DFT results

[DFT-r2SCAN] a-InGaZnO4, O atom (bonded to 1 In, 1 Ga and 2 Zn; 3.62 Å from the defect) at an O vacancy holding one H (charge -1; as H on metal; the missing O was bonded to 1 In, 1 Ga and 2 Zn; nearest metals Ga at 1.7 Å, Zn at 2.0 Å, Zn at 2.4 Å, In at 3.1 Å and Ga at 3.2 Å) (remark: not checked against measurements; a learned potential made the glass; it may ionize in a larger cell; metals trap two of the electrons, and in HSE06 such forms are almost never as stable as charge +1; without the cell's charged background, about 0.2 eV higher per unit of positive charge; with the core hole its sign may differ): initial-state O 1s binding-energy shift (relative to its element's mean in the defect-free film) = -0.04 eV, initial-state O 1s binding-energy shift (relative to the same atom without the defect) = -0.05 eV
[DFT-r2SCAN] amorphous In-Zn oxide (In:Zn = 2:1), O atom (bonded to 2 In and 2 Zn; 2.43 Å from the defect) at interstitial H (charge +1; as a hydroxyl; nearest metals Zn at 2.4 Å, Zn at 2.5 Å, In at 2.6 Å, In at 2.7 Å and In at 2.9 Å) (remark: not checked against measurements; a learned potential made the glass; without the cell's charged background, about 0.2 eV higher per unit of positive charge; with the core hole its sign may differ): initial-state O 1s binding-energy shift (relative to its element's mean in the defect-free film) = -0.22 eV, initial-state O 1s binding-energy shift (relative to the same atom without the defect) = 0.15 eV
[DFT-r2SCAN] amorphous mixed oxide of indium, gallium and zinc in the atomic proportions 1:3:2, O atom (bonded to 1 In, 2 Ga and 1 Zn; 2.80 Å from the defect) at interstitial H (charge +1; as a hydroxyl; nearest metals Zn at 2.4 Å, Zn at 2.5 Å, Ga at 2.6 Å, Zn at 2.7 Å and In at 2.7 Å) (remark: not checked against measurements; a learned potential made the glass; without the cell's charged background, about 0.2 eV higher per unit of positive charge; with the core hole its sign may differ): initial-state O 1s binding-energy shift (relative to its element's mean in the defect-free film) = 0.28 eV, initial-state O 1s binding-energy shift (relative to the same atom without the defect) = 0.06 eV
[DFT-r2SCAN] amorphous In-Ga-Zn oxide (In:Ga:Zn = 4:1:1), O atom (bonded to 2 In, 1 Ga and 1 Zn; 3.22 Å from the defect) at interstitial H (charge -1; as H on metal; nearest metals In at 1.7 Å, In at 2.1 Å, In at 3.1 Å, Ga at 3.2 Å and Ga at 3.4 Å) (remark: not checked against measurements; a learned potential made the glass; usually not the lowest form at this charge; without the cell's charged background, about 0.2 eV higher per unit of positive charge; with the core hole its sign may differ): initial-state O 1s binding-energy shift (relative to its element's mean in the defect-free film) = -0.04 eV, initial-state O 1s binding-energy shift (relative to the same atom without the defect) = -0.31 eV
[DFT-r2SCAN] amorphous In-Ga-Zn oxide (In:Ga:Zn = 1:4:1), interstitial H (charge -1) (remark: not checked against measurements; a learned potential made the glass; without the cell's charged background, about 0.2 eV higher per unit of positive charge; with the core hole its sign may differ; some sites include a lasting rearrangement of the glass; most sites probably have a lower form): initial-state O 1s binding-energy shift (averaged over the O within 4 Å of the defect, relative to the same atoms without it, mean over 8 sites) = -0.16 eV, initial-state O 1s binding-energy shift (averaged over the O within 4 Å of the defect, relative to the same atoms without it, lowest of 8 sites) = -0.26 eV, initial-state O 1s binding-energy shift (averaged over the O within 4 Å of the defect, relative to the same atoms without it, highest of 8 sites) = 0.03 eV
[DFT-r2SCAN] amorphous oxide of Ga and Zn in the atomic ratio 1:2, O atom (neighbours Ga at 1.93 Å (which has 4 O), Ga at 1.97 Å (4 O), Zn at 2.05 Å (4 O), Ga at 2.08 Å (4 O); 2.69 Å from the defect) at an O vacancy (charge +2; the missing O was bonded to 2 Ga and 2 Zn; nearest metals Ga at 2.1 Å, Zn at 2.4 Å, Zn at 2.8 Å, Ga at 3.0 Å and Zn at 3.4 Å) (remark: not checked against measurements; a learned potential made the glass; includes a lasting rearrangement of the glass; without the cell's charged background, about 0.2 eV higher per unit of positive charge; with the core hole its sign may differ): initial-state O 1s binding-energy shift (relative to its element's mean in the defect-free film) = 1.26 eV, initial-state O 1s binding-energy shift (relative to the same atom without the defect) = 0.87 eV
[DFT-r2SCAN] amorphous oxide of In and Ga in the atomic ratio 1:5, O atom (bonded to 2 In and 1 Ga; to 2 In and 2 Ga without the defect; 2.93 Å from the defect) at an O vacancy (charge 0; the missing O was bonded to 4 Ga; nearest metals Ga at 1.3 Å, Ga at 1.6 Å, Ga at 2.3 Å, Ga at 2.3 Å and Ga at 3.4 Å) (remark: not checked against measurements; a learned potential made the glass; with the core hole its sign may differ): initial-state O 1s binding-energy shift (relative to its element's mean in the defect-free film) = -0.30 eV, initial-state O 1s binding-energy shift (relative to the same atom without the defect) = 0.13 eV
[DFT-r2SCAN] amorphous mixed oxide of indium, gallium and zinc in the atomic proportions 4:2:3, O atom (neighbours Ga at 1.87 Å (which has 4 O), Zn at 2.04 Å (4 O), In at 2.19 Å (6 O), In at 2.23 Å (6 O); 2.38 Å from the defect) at interstitial H (charge -1; as H on metal; nearest metals In at 1.8 Å, Zn at 1.8 Å, Ga at 2.8 Å, In at 2.9 Å and Zn at 3.0 Å) (remark: not checked against measurements; a learned potential made the glass; usually not the lowest form at this charge; without the cell's charged background, about 0.2 eV higher per unit of positive charge; with the core hole its sign may differ): initial-state O 1s binding-energy shift (relative to its element's mean in the defect-free film) = 0.23 eV, initial-state O 1s binding-energy shift (relative to the same atom without the defect) = -0.61 eV
[DFT-r2SCAN] amorphous In-Ga-Zn oxide (In:Ga:Zn = 1:2:1), O atom (bonded to 2 Ga and 1 Zn; to 1 In, 2 Ga and 1 Zn without the defect; 3.71 Å from the defect) at interstitial H (charge -1; as a hydroxyl; nearest metals Ga at 2.3 Å, Zn at 2.3 Å, In at 2.6 Å, Ga at 2.8 Å and Ga at 3.0 Å) (remark: not checked against measurements; a learned potential made the glass; it may ionize in a larger cell; metals trap two of the electrons, and in HSE06 such forms are almost never as stable as charge +1; without the cell's charged background, about 0.2 eV higher per unit of positive charge; with the core hole its sign may differ): initial-state O 1s binding-energy shift (relative to its element's mean in the defect-free film) = 0.08 eV, initial-state O 1s binding-energy shift (relative to the same atom without the defect) = 0.08 eV
[DFT-r2SCAN] amorphous In-Ga-Zn oxide (In:Ga:Zn = 1:1:4), O atom (bonded to 1 In and 3 Zn; 3.13 Å from the defect) at an O vacancy holding one H (charge -1; as H on metal; the missing O was bonded to 1 In and 3 Zn; nearest metals Ga at 1.5 Å, In at 1.8 Å, Zn at 2.5 Å, Zn at 2.6 Å and Zn at 3.3 Å) (remark: not checked against measurements; a learned potential made the glass; metals trap two of the electrons, and in HSE06 such forms are almost never as stable as charge +1; without the cell's charged background, about 0.2 eV higher per unit of positive charge; with the core hole its sign may differ): initial-state O 1s binding-energy shift (relative to its element's mean in the defect-free film) = 0.09 eV, initial-state O 1s binding-energy shift (relative to the same atom without the defect) = 0.03 eV
[DFT-r2SCAN] amorphous mixed oxide of indium, gallium and zinc in the atomic proportions 2:1:2, O atom (bonded to 3 In and 1 Zn; 3.10 Å from the defect) at an O vacancy holding one H (charge -1; as H on metal; the missing O was bonded to 3 In; nearest metals In at 2.1 Å, In at 2.1 Å, In at 2.2 Å, Ga at 3.3 Å and In at 3.3 Å) (remark: not checked against measurements; a learned potential made the glass; metals trap two of the electrons, and in HSE06 such forms are almost never as stable as charge +1; without the cell's charged background, about 0.2 eV higher per unit of positive charge; with the core hole its sign may differ): initial-state O 1s binding-energy shift (relative to its element's mean in the defect-free film) = -0.23 eV, initial-state O 1s binding-energy shift (relative to the same atom without the defect) = -0.08 eV
[DFT-r2SCAN] amorphous mixed oxide of indium, gallium and zinc in the atomic proportions 1:1:2, O atom (bonded to 1 In, 1 Ga and 2 Zn; 3.10 Å from the defect) at an O vacancy holding one H (charge -1; as H on metal; the missing O was bonded to 3 In and 1 Zn; nearest metals Zn at 1.9 Å, In at 2.2 Å, In at 2.6 Å, In at 3.1 Å and Zn at 3.7 Å) (remark: not checked against measurements; a learned potential made the glass; metals trap two of the electrons, and in HSE06 such forms are almost never as stable as charge +1; includes a lasting rearrangement of the glass; without the cell's charged background, about 0.2 eV higher per unit of positive charge; with the core hole its sign may differ): initial-state O 1s binding-energy shift (relative to its element's mean in the defect-free film) = 0.30 eV, initial-state O 1s binding-energy shift (relative to the same atom without the defect) = 0.04 eV
[DFT-r2SCAN] amorphous In-Ga-Zn oxide (In:Ga:Zn = 2:1:3), O atom (bonded to 1 In, 1 Ga and 1 Zn; 3.05 Å from the defect) at an O vacancy (charge 0; the missing O was bonded to 1 In, 2 Ga and 1 Zn; nearest metals Ga at 1.5 Å, In at 1.9 Å, Zn at 2.0 Å, Ga at 2.4 Å and In at 3.2 Å) (remark: not checked against measurements; a learned potential made the glass; with the core hole its sign may differ): initial-state O 1s binding-energy shift (relative to its element's mean in the defect-free film) = -0.11 eV, initial-state O 1s binding-energy shift (relative to the same atom without the defect) = -0.30 eV
[DFT-r2SCAN] amorphous mixed oxide of indium, gallium and zinc in the atomic proportions 3:1:1, O atom (bonded to 1 In, 1 Ga and 1 Zn; 2.19 Å from the defect) at interstitial H (charge -1; as H on metal; nearest metals Zn at 1.7 Å, In at 1.9 Å, Zn at 2.5 Å, Ga at 3.0 Å and In at 3.1 Å) (remark: not checked against measurements; a learned potential made the glass; usually not the lowest form at this charge; without the cell's charged background, about 0.2 eV higher per unit of positive charge; with the core hole its sign may differ): initial-state O 1s binding-energy shift (relative to its element's mean in the defect-free film) = -0.27 eV, initial-state O 1s binding-energy shift (relative to the same atom without the defect) = -0.65 eV
[DFT-r2SCAN] amorphous In-Ga-Zn oxide (In:Ga:Zn = 3:1:2), O atom (bonded to 3 In and 1 Zn; 3.23 Å from the defect) at interstitial H (charge -1; as a hydroxyl; nearest metals In at 2.6 Å, In at 2.7 Å, In at 3.0 Å, In at 3.0 Å and In at 3.1 Å) (remark: not checked against measurements; a learned potential made the glass; the structure isn't a minimum in HSE06; it may ionize in a larger cell; metals trap two of the electrons, and in HSE06 such forms are almost never as stable as charge +1; includes a lasting rearrangement of the glass; without the cell's charged background, about 0.2 eV higher per unit of positive charge; with the core hole its sign may differ): initial-state O 1s binding-energy shift (relative to its element's mean in the defect-free film) = -0.05 eV, initial-state O 1s binding-energy shift (relative to the same atom without the defect) = -0.29 eV
[DFT-r2SCAN] amorphous mixed oxide of indium, gallium and zinc in the atomic proportions 1:3:6, O atom (neighbours Ga at 1.84 Å (which has 4 O), Zn at 2.04 Å (4 O), Zn at 2.06 Å (4 O), In at 2.20 Å (6 O); 3.68 Å from the defect) at an O vacancy (charge +2; the missing O was bonded to 2 In, 1 Ga and 1 Zn; nearest metals In at 2.0 Å, Zn at 2.2 Å, Ga at 2.3 Å, In at 2.7 Å and Zn at 3.3 Å) (remark: not checked against measurements; a learned potential made the glass; includes a lasting rearrangement of the glass; without the cell's charged background, about 0.2 eV higher per unit of positive charge; with the core hole its sign may differ): initial-state O 1s binding-energy shift (relative to its element's mean in the defect-free film) = 0.33 eV, initial-state O 1s binding-energy shift (relative to the same atom without the defect) = 0.80 eV
[DFT-r2SCAN] amorphous mixed oxide of indium, gallium and zinc in the atomic proportions 2:2:1, O atom (bonded to 1 In and 2 Ga; to 2 In and 2 Ga without the defect; 1.64 Å from the defect) at interstitial H (charge -1; as a hydroxyl; nearest metals Zn at 2.4 Å, Ga at 2.5 Å, In at 2.5 Å, In at 3.0 Å and Ga at 3.2 Å) (remark: not checked against measurements; a learned potential made the glass; it may ionize in a larger cell; metals trap two of the electrons, and in HSE06 such forms are almost never as stable as charge +1; without the cell's charged background, about 0.2 eV higher per unit of positive charge; with the core hole its sign may differ): initial-state O 1s binding-energy shift (relative to its element's mean in the defect-free film) = -0.04 eV, initial-state O 1s binding-energy shift (relative to the same atom without the defect) = -0.60 eV
[DFT-r2SCAN] amorphous Ga-Zn oxide (Ga:Zn = 1:5), O atom (bonded to 2 Ga and 2 Zn; 3.09 Å from the defect) at an O vacancy holding one H (charge +1; as H on metal; the missing O was bonded to 4 Zn; nearest metals Zn at 1.8 Å, Zn at 1.9 Å, Zn at 1.9 Å, Zn at 2.7 Å and Ga at 3.8 Å) (remark: not checked against measurements; a learned potential made the glass; without the cell's charged background, about 0.2 eV higher per unit of positive charge; with the core hole its sign may differ): initial-state O 1s binding-energy shift (relative to its element's mean in the defect-free film) = 0.88 eV, initial-state O 1s binding-energy shift (relative to the same atom without the defect) = 0.17 eV
[DFT-r2SCAN] amorphous mixed oxide of indium, gallium and zinc in the atomic proportions 2:1:1, O atom (bonded to 3 In and 1 Zn; 3.74 Å from the defect) at interstitial H (charge -1; as a hydroxyl; nearest metals Ga at 2.3 Å, Ga at 2.4 Å, Zn at 2.6 Å, Zn at 2.6 Å and Zn at 2.6 Å) (remark: not checked against measurements; a learned potential made the glass; it may ionize in a larger cell; metals trap two of the electrons, and in HSE06 such forms are almost never as stable as charge +1; without the cell's charged background, about 0.2 eV higher per unit of positive charge; with the core hole its sign may differ): initial-state O 1s binding-energy shift (relative to its element's mean in the defect-free film) = 0.01 eV, initial-state O 1s binding-energy shift (relative to the same atom without the defect) = 0.10 eV
[DFT-r2SCAN] amorphous oxide of In and Zn in the atomic ratio 5:1, O atom (neighbours Zn at 2.06 Å (which has 5 O), In at 2.15 Å (5 O), In at 2.24 Å (6 O), In at 2.40 Å (5 O); 3.84 Å from the defect) at an O vacancy (charge 0; the missing O was bonded to 4 In; nearest metals In at 1.8 Å, In at 2.0 Å, In at 2.8 Å, In at 2.8 Å and In at 3.7 Å) (remark: not checked against measurements; a learned potential made the glass; the structure isn't a minimum in HSE06; it may ionize in a larger cell; includes a lasting rearrangement of the glass; with the core hole its sign may differ): initial-state O 1s binding-energy shift (relative to its element's mean in the defect-free film) = 0.04 eV, initial-state O 1s binding-energy shift (relative to the same atom without the defect) = -0.51 eV
[DFT-r2SCAN] amorphous oxide of Ga and Zn in the atomic ratio 1:1, O atom (bonded to 2 Ga and 1 Zn; 3.89 Å from the defect) at interstitial H (charge -1; as a hydroxyl; nearest metals Ga at 2.5 Å, Ga at 2.5 Å, Zn at 2.5 Å, Zn at 2.6 Å and Zn at 2.8 Å) (remark: not checked against measurements; a learned potential made the glass; metals trap two of the electrons, and in HSE06 such forms are almost never as stable as charge +1; without the cell's charged background, about 0.2 eV higher per unit of positive charge; with the core hole its sign may differ): initial-state O 1s binding-energy shift (relative to its element's mean in the defect-free film) = -0.01 eV, initial-state O 1s binding-energy shift (relative to the same atom without the defect) = -0.09 eV
[DFT-r2SCAN] amorphous oxide of In and Zn in the atomic ratio 1:2, O atom (bonded to 1 In and 3 Zn; 3.69 Å from the defect) at an O vacancy holding two H (charge 0; as two H on metals; the missing O was bonded to 2 In and 2 Zn; nearest metals Zn at 1.9 Å, In at 2.1 Å, In at 2.2 Å, Zn at 3.0 Å and Zn at 3.3 Å) (remark: not checked against measurements; a learned potential made the glass; with the core hole its sign may differ): initial-state O 1s binding-energy shift (relative to its element's mean in the defect-free film) = 0.10 eV, initial-state O 1s binding-energy shift (relative to the same atom without the defect) = 0.01 eV
[DFT-r2SCAN] amorphous In-Ga oxide (In:Ga = 1:2), O atom (bonded to 1 In and 3 Ga; 2.81 Å from the defect) at interstitial H (charge -1; as H on metal; nearest metals Ga at 1.5 Å, Ga at 2.2 Å, Ga at 2.8 Å, Ga at 3.1 Å and Ga at 3.7 Å) (remark: not checked against measurements; a learned potential made the glass; usually not the lowest form at this charge; includes a lasting rearrangement of the glass; without the cell's charged background, about 0.2 eV higher per unit of positive charge; with the core hole its sign may differ): initial-state O 1s binding-energy shift (relative to its element's mean in the defect-free film) = 0.10 eV, initial-state O 1s binding-energy shift (relative to the same atom without the defect) = 0.08 eV
[DFT-r2SCAN] amorphous mixed oxide of indium, gallium and zinc in the atomic proportions 10:1:1, O atom (bonded to 4 In; 3.79 Å from the defect) at an O vacancy holding two H (charge 0; as two H on metals; the missing O was bonded to 3 In; nearest metals In at 1.7 Å, In at 2.3 Å, In at 2.3 Å, In at 3.1 Å and In at 3.6 Å) (remark: not checked against measurements; a learned potential made the glass; with the core hole its sign may differ): initial-state O 1s binding-energy shift (relative to its element's mean in the defect-free film) = 0.12 eV, initial-state O 1s binding-energy shift (relative to the same atom without the defect) = 0.09 eV